{"formula": "the gas-phase reaction AsH2(SiMe3) → AsH2 + SiMe3", "xc": "PBE0-D3(BJ)", "As-L bond length in the reactant (L = leaving ligand, bound through Si) [Å]": 2.375, "total Mayer-Wiberg bond order to the leaving ligand": 0.94, "compliance-based force constant of the bond that breaks [N/m]": 158, "sum of Bader atomic charges over the leaving ligand in the reactant [e]": 0.51, "De (frozen fragment geometries) [kJ/mol]": 292}
{"formula": "clean (110) surface of tungsten", "case": "reaction SiH3(NSi2H6) → SiH3* + NSi2H6*, 1.13 nm² cell", "xc": "r²SCAN+rVV10", "remark": "this method missed its lab check on barriers", "energy barrier with respect to the adsorbed state [eV]": 0.58, "ΔETS (vs. separated reactants) [eV]": -6.34}
{"formula": "an O vacancy with added SH near the interface of amorphous Al2O3 on amorphous InGaZnO4", "case": "0.6 Å into the amorphous Al2O3 from interface 1", "xc": "DFT (r2SCAN)", "remark": "one site in one model; the passivant doesn't stay bonded at the defect; this method missed its lab check", "r(O-H) at charge +3 [Å]": 0.978, "oxygen–hydrogen harmonic stretching wavenumber, charge state +3 [1/cm]": 3503, "fundamental O-H stretch frequency (anharmonic), charge state +3 [1/cm]": 3280, "harmonic O–deuterium stretch wavenumber, q = +3 [1/cm]": 2550, "ν_anh(O-D), charge +3 [1/cm]": 2432}
{"formula": "the gas-phase reaction SbH2Cl → SbH + HCl", "xc": "ωB97M(2)//ωB97M-V", "remark": "not checked against measurements; the program warned about an electronic state; the products need a change of spin", "single-step enthalpy barrier at 298 K [kJ/mol]": 206.0}
{"formula": "a-InGaZnO₄ (low density, 5.24 g/cc)", "case": "Zn atom (bonded to 4 O at 1.87 to 2.02 Å), defect-free, quenched sample 3", "xc": "HSE06 on r²SCAN geometries", "remark": "such values missed their lab check; a learned potential made the glass", "C_Q (e²qQ/h) of ⁶⁷Zn [MHz]": 30.4}
{"formula": "β-Si₃N₄", "case": "Ge_Si–V_N center, on the N site with 3 Si neighbours at a mean 1.73 Å, net spin 0 μB at charge +3 and 1 μB at charge +2", "xc": "HISS", "remark": "one charge is never the lowest (negative U); this method missed its lab check", "triple donor level (+3/+2) above Ev [eV]": 1.08, "triple donor level (+3/+2) below Ec [eV]": 5.54}
{"formula": "free-standing HfO₂ slab (parent phase: cubic Fm-3m, orientation: (100), cation layers: 5)", "case": "bare, held to its symmetry", "xc": "r²SCAN+rVV10", "remark": "not checked against measurements; keeps its phase only while its symmetry is held", "cation interlayer distance d_1,2, counted from the surface and averaged over the two sides of the slab [Å]": 2.593, "cation interlayer distance d_2,3, counted from the surface and averaged over the two sides of the slab [Å]": 2.541}
{"formula": "wurtzite GaN with Ca on 25% of the cation sites and Ti on 25% of the cation sites", "case": "stress-free, one quasi-random Ga24Ca12Ti12N48 cell, single domain", "xc": "r²SCAN+rVV10", "remark": "not checked against measurements", "piezoelectric coefficient e33 [C m⁻²]": 1.52, "piezoelectric coefficient e31 [C m⁻²]": -0.47, "piezoelectric coefficient e15 [C m⁻²]": -0.27, "effective piezoelectric stress coefficient e31,f of a clamped film [C m⁻²]": -1.35}
{"formula": "gas-phase ion-pair formation e⁻ + AlH(NMe3) → Al(NMe3)⁺ + H⁻ + e⁻", "xc": "B2GP-PLYP-D3(BJ)//ωB97X-D3(BJ)", "remark": "not checked against measurements", "0 K thermochemical threshold energy [eV]": 7.06}
{"formula": "amorphous In-Ga-Zn-O (In:Ga:Zn = 1:4:1)", "case": "Ga atom (bonded to 4 O; 3.33 Å from the defect) at an O vacancy holding one H (charge -1; as H on metal; the missing O was bonded to 3 Ga; nearest metals Ga at 1.8 Å, Ga at 2.2 Å, Ga at 2.4 Å, Ga at 2.8 Å and Zn at 3.2 Å)", "xc": "DFT (r2SCAN)", "remark": "not checked against measurements; a learned potential made the glass; it may ionize in a larger cell; metals trap two of the electrons, and in HSE06 such forms are almost never as stable as charge +1; without the cell's charged background, about 0.2 eV higher per unit of positive charge; with the core hole its sign may differ", "initial-state Ga 1s core-level shift (CLS) from the mean Ga binding energy in the defect-free film [eV]": -0.40, "initial-state Ga 1s core-level binding energy shift relative to the same atom in the defect-free structure [eV]": -0.13}
{"formula": "α-quartz SiO2", "sg": "P3221", "case": "N on O's site next to interstitial Li, charge 0", "xc": "DFT (r2SCAN)", "net atomic charge from Bader analysis for one Si atom 1.9 Å from the center of the defect [e]": 3.18, "net atomic charge from Bader analysis for one Si atom 2.1 Å from the center of the defect [e]": 3.19, "net atomic charge from Bader analysis for one O atom 2.1 Å from the center of the defect [e]": -1.64, "⟨q_Bader⟩ over 3 O atoms at 2.7 Å from the defect centre [e]": -1.63, "net atomic charge from Bader analysis for one O atom 2.9 Å from the center of the defect [e]": -1.63, "net atomic charge from Bader analysis for one O atom 3.1 Å from the center of the defect [e]": -1.62}
{"formula": "decomposition of the MoO adsorbate to Mo and O adatoms on molybdenum (111)", "xc": "RPBE//rev-vdW-DF2", "activation energy (Ea) relative to the adsorbed reactant state [eV]": 0.80}
{"formula": "gas-phase CO⁺ formation via e⁻ + Co(CO)(NO) → Co(NO) + CO⁺ + 2e⁻", "xc": "B2GP-PLYP-D3(BJ)//ωB97X-D3(BJ)", "remark": "not checked against measurements; a ground state's spin is unsure; lacks the spin-orbit correction", "0 K thermochemical threshold energy [eV]": 16.47}
{"formula": "non-crystalline In-Zn oxide of metal composition In:Zn = 1:3", "case": "O atom (neighbours Zn at 1.94 Å (which has 4 O), Zn at 2.00 Å (4 O), In at 2.12 Å (6 O), In at 2.15 Å (6 O)), defect-free, quenched sample 4, 1 eV broadening, energy scale calibrated to ZnO's measured peak", "xc": "LAK with a full core hole on r²SCAN geometries", "remark": "such values missed their lab check; a learned potential made the glass", "E_onset (O K-edge, σ = 0.25 Mb) [eV]": 532.42, "O K-edge absorption centroid position in the 528–548 eV window [eV]": 538.52, "X-ray absorption peak energy Ep (O K edge, 1st of 2 peaks) [eV]": 534.3, "O K-edge NEXAFS peak energy (2nd peak out of 2) [eV]": 538.2}
{"formula": "the reaction SiH2I* → SiH2* + I* on Ni-terminated δ-Ni2Si(100) (axes b < a < c)", "xc": "rev-vdW-DF2", "remark": "this method missed its lab check; a pose with a barely broken bond is lower", "activation energy (Ea) relative to the adsorbed reactant state [eV]": 0.41}
{"formula": "capture of a free electron by vapor-phase SiCl₂(SH) with dissociation to SiCl₂⁻ + SH", "xc": "ωB97M-V//ωB97X-D3(BJ)", "remark": "not checked against measurements", "0 K thermochemical threshold energy [eV]": 0.79}
{"formula": "an interstitial N2 molecule in amorphous In-Ga-Zn oxide (In:Ga:Zn = 2:1:1)", "case": "mean over sites beside voids, Fermi level at the conduction band minimum, against N2 gas", "xc": "HSE06 (relaxed in HSE06)", "remark": "a learned potential made the glass; not checked against measurements; without dispersion", "ΔEf (charge 0) [eV]": 1.29}
{"formula": "hydroxylated α-Al₂O₃(0001) slab carrying 15.3 bridging OH groups per square nanometer of surface", "case": "C atom (in C6H16HfN2; bonded to 2 H, N and C; C-N 1.45 Å, C-C 1.53 Å) of the adsorbed product of the step O-H* + O-Hf(NEtMe)3* → (O)2Hf(NEtMe)2* + HNEtMe (earlier: Hf(NEtMe)4 binds at O-H and loses NEtMe as HNEtMe), coverage 0.73 per nm²", "xc": "r²SCAN+rVV10", "remark": "the product may have lower forms", "shortest C–H bond length [Å]": 1.10, "length of the longest carbon–hydrogen bond [Å]": 1.11, "vertical distance above the highest heavy atom of the adsorbate-free surface [Å]": 3.4}
{"formula": "[Ca(HO₂)(OH)(H₂O)₅]⁰(aq)", "case": "distorted pentagonal bipyramidal, singlet, ligand bound by 1 OH, protonated at coordinated O; ligand, in any protonation state: peroxide", "xc": "B3LYP-D4/C-PCM with no outer waters", "internuclear distance between the most positively charged H and the O bonded to it [Å]": 0.970, "zero-point energy [kJ/mol]": 384.1, "CN_Ca": 7}
{"formula": "clean (0001) surface of ruthenium", "case": "reaction HfCp(NMe2)3 → Hf(C5H5)(NMe2)2* + NMe2* (HfCp(NMe2)3 = (cyclopentadienyl)tris(dimethylamido)hafnium) at a full inhibitor layer of butanoic acid (bound by nPrCOOH → C4H7O2* + ½ H2; 6.3 per nm²), less one molecule per cell,, 1.57 nm² cell, gas at 10 Pa", "xc": "transition-state theory on r²SCAN+rVV10", "remark": "not checked against measurements; from a constrained structure, not a true saddle; the final products' energy is unknown; with estimated vibrations", "log10(r_net / s⁻¹) per site at 150 °C, competing reactions neglected": -67.9, "log10(r_net / s⁻¹) per site at 250 °C, competing reactions neglected": -56.2, "log10(r_net / s⁻¹) per site at 350 °C, competing reactions neglected": -48.3}
{"formula": "Al(C₂H₅)₂ on Al-terminated Al₃Ta(110)", "xc": "rev-vdW-DF2", "remark": "this method missed its lab check", "formation energy w.r.t. Al(s) + CH₄(g) + H₂(g) [eV]": 2.11}
{"formula": "4H-SiC(0001), with one H on each top Si atom, after adsorbing 24.4 O per nm²", "case": "removal of one surface atom as SiO(g), 0.98 nm² cell", "xc": "RPBE//r²SCAN+rVV10", "remark": "not checked against measurements; a rebuilt layer, which a real surface needn't reach; an upper bound; on the hexagonally stacked one of this polytype's two terraces", "ΔE_rem (minimum over sites found, any ligands supplied by the surface) [eV]": 7.01}
{"formula": "CH₃C(O)O* → CH₃CO* + O* on Ir(211)", "xc": "harmonic transition-state theory on optB88-vdW//rev-vdW-DF2", "remark": "the same calculation in rev-vdW-DF2 missed its lab check on barriers", "log₁₀ of the forward rate constant kf (s⁻¹) at 200 °C": -1.4, "log₁₀ of the forward rate constant kf (s⁻¹) at 300 °C": 0.9, "log₁₀ of the forward rate constant kf (s⁻¹) at 400 °C": 2.5, "log10 of the reverse rate constant in s⁻¹ at 300 °C, per site at unit coverages": -0.1}
{"formula": "(Al, Ta)-codoped t-HfO₂ (P42/nmc) with dopants on 12.5% and 12.5% of cation sites, respectively", "case": "stress-free, one quasi-random Hf24Al4Ta4O64 cell", "xc": "hybrid DFT (HSE06)", "remark": "not checked against measurements; the tetragonal cell is distorted, and is tetragonal only on average", "smallest pseudocubic lattice constant [Å]": 5.015, "intermediate pseudocubic lattice parameter [Å]": 5.053, "largest pseudocubic lattice parameter [Å]": 5.237}